DFT results

With r2SCAN meta-GGA, we obtain for AuAgBaSb2 (space group No. 129) a volume of 27.1 Å³/atom.

With r2SCAN+rVV10, we obtain for AlCsTe2 (space group No. 140) a magnetic moment of 0.00 μB/atom.

With PBEsol, fully quasi-harmonic, we obtain for L12 hafnium trialuminide a mean linear thermal expansion at 300 K in the full quasi-harmonic approximation by PBEsol of 12.3 10⁻⁶/K.

Calculations on LiTaB2O6 (space group No. 148) with HSE06 hybrid DFT yield an electronic permittivity of 3.33, a lowest optical vibration at Γ of 91 cm⁻¹ and a highest vibration at Γ, with the longitudinal shift of 1447 cm⁻¹.

With derived from a calculation of effective masses (r2SCAN on HSE06+D3's structure, without spin-orbit coupling), we obtain for tetragonal BiOBr (space group P4/nmm) a mean hole mass within the layers in r2SCAN of 0.75 mₑ.

With r2SCAN meta-GGA, we obtain for La5Ge3 (space group No. 193) a density of 6.17 g/cm³, an energy above competing phases of 39 meV/atom, a cohesive energy of 4.72 eV/atom and a states at Fermi level of 0.68 per eV per atom.

Calculations on Na2BeN4 (space group No. 14) with r2SCAN meta-GGA (remark: without LO-TO splitting) yield a highest zone-center phonon of 2165 cm-1.

With r2SCAN meta-GGA, we obtain for CaPdH (space group P4/mmm) a volume of 15.2 Å³/atom.